Simulation summary

Compound, Functional, Remark, Result
cubic InP (110) on cubic GeTe (110), r²SCAN+rVV10 with HSE06 band edges, -, Ev(InP) - Ev(GeTe) -1.24 eV; Ec(InP) - Ec(GeTe) -0.14 eV
rhombohedral RbLaO2 (10-14) on orthorhombic Sr2Ge (001), r²SCAN+rVV10 with HSE06 band edges, -, Ev(RbLaO2) - Ev(Sr2Ge) -3.10 eV; Ec(RbLaO2) - Ec(Sr2Ge) 0.86 eV
orthorhombic PdP2O6 (210) on trigonal Ge2Sb2Te5 (0001), r²SCAN+rVV10 with HSE06 band edges, -, Ev(PdP2O6) - Ev(Ge2Sb2Te5) -1.79 eV; Ec(PdP2O6) - Ec(Ge2Sb2Te5) 1.83 eV
cubic FeSi (110) on zinc-blende AlSb (110), r²SCAN+rVV10 with HSE06 band edges, -, Ev(FeSi) - Ev(AlSb) 0.06 eV; Ec(FeSi) - Ec(AlSb) -0.04 eV
rhombohedral TlBiS2 (01-12) on hexagonal ZnS (10-10) [4H polytype], r²SCAN+rVV10 with HSE06 band edges, -, Ev(TlBiS2) - Ev(ZnS) 1.08 eV
R-3m CuCrO2(1-102) on C2/m Ga2O3(100), r²SCAN+rVV10 with HSE06 band edges, -, Ev(CuCrO2) - Ev(Ga2O3) 2.20 eV; Ec(CuCrO2) - Ec(Ga2O3) 1.29 eV
tetragonal CuInS2 (110) on tetragonal InGaP2 (100) [zincblende (110)], DFT-HSE06, not checked against measurements, Ev(CuInS2) - Ev(InGaP2) -0.07 eV; Ec(CuInS2) - Ec(InGaP2) -0.67 eV
hexagonal K3As (10-10) on α-CdP2 (110), r²SCAN+rVV10 with HSE06 band edges, -, Ev(K3As) - Ev(CdP2) 0.52 eV; Ec(K3As) - Ec(CdP2) -0.87 eV